[GGA-PBEsol] rock-salt mercury sulfide: near-Fermi-level density of states (DOS, window half-width ≈ 0.4 eV) = 0.403 states/eV per atom
[r2SCAN meta-GGA] Sc2SbTe [R-3m], neutral Te-on-Sc antisite, 28-atom cell: near-Fermi-level density of states (DOS, window half-width ≈ 0.4 eV) = 0.433 states/eV per atom
[r2SCAN meta-GGA] PbGaBO4 [Pnma], neutral B vacancy, 28-atom cell, from the pure elements: formation enthalpy = 10.61 eV
[HSE06 hybrid DFT] Al2NP [#26], As substitutional on N, 1 out of 16 (remark: doubtful: the cell isn't fully relaxed): computed widest band gap in the vicinity of the Fermi level = 1.429 eV, computed energy gap between occupied and unoccupied states = 1.429 eV
[vdW-DF3-opt1] Ni2Ru5(10-11) [#166], 11.4-Å-thick slab: work function = 5.01 eV
[TM] L12 Ir3Ti: near-Fermi-level density of states (DOS, window half-width ≈ 0.4 eV) = 0.706 states/eV per atom
[r2SCAN+D3(BJ)] Cu2As2ClF9 [#1], close dopant pair (remark: not the ground state): cell length a = 7.358 Å, length of lattice vector b = 8.204 Å, c = 8.046 Å, d_min(Cl–Cl) = 3.079 Å
[DFT-LDA] rock-salt PbTe [Fm-3m], Re substituting for Pb, 12.5% Re (remark: doubtful: the moment doesn't fit the electron count, so bands are partly filled on this k-mesh): net magnetic moment of the simulation cell (spin only) = 0.639 μ_B, highest spin magnetic moment among all atomic sites = 0.405 μ_B
[r2SCAN+D3(BJ)-ATM] InGa5Se5S [Cm], sheet, 1 layer: computed E_gap = 2.43 eV
[r2SCAN meta-GGA] Pd5La2Si2 [#123]: near-Fermi-level density of states (DOS, window half-width ≈ 0.4 eV) = 0.445 states/eV per atom
[r2SCAN meta-GGA] SnSrS2(100) [#11], 8.4-Å-thick slab: specific surface energy = 0.42 J/m2
[HSE06 hybrid DFT] W4C3Si [#194], In substitutional on Si, dopant: In, 16.7%: near-Fermi-level density of states (DOS, window half-width ≈ 0.4 eV) = 0.385 states/eV per atom
[HSE06 hybrid DFT] Cs2AgGaCl6 [Fm-3m], (110) surface, 14.3 Å film: specific surface energy = 0.15 J/m2
[GGA-PBEsol] Cu5Ta, film with its surfaces parallel to the (101) planes, thickness ≈ 10 Å, indexed as {301} in the underlying tetragonal cell, Rh substituted for the outermost Cu: average nearest-neighbor distance ⟨d_NN⟩ = 2.491 Å, distance between the outermost atomic planes = 10.14 Å, first-neighbor distance from a substitutional site to the film's host atoms = 2.469 Å
[r2SCAN+D3(BJ)] ZnSn2CdO4 [#6], F substitutional on O (next to 1 Cd and 3 Sn), 1 out of 16: cell length a = 4.761 Å, length of lattice vector b = 3.271 Å, c = 7.799 Å, ⟨d_NN⟩ (dopant site, 4-fold coordination) = 2.429 Å, lattice volume change on a per-atom basis = 0.304 %
[SOGGA11] IrBa4O6 [#167]: highest spin magnetic moment among all atomic sites = 0.545 μ_B